formula	system	functional	remark	Hf_Si defect formation energy with chemical potentials from solid Hf and solid Si [eV]	segregation energy ΔE_seg referenced to a like site 4.6 Å beneath the surface (negative values favour this site) [eV]
substitutional Hf on the Si site 2.8 Å below the Si/Ti-terminated C54-TiSi2(131) surface	axes a < b < c	RPBE on rescaled rev-vdW-DF2 geometries	the same calculation in rev-vdW-DF2 missed its lab check on pure metals	1.05	-0.21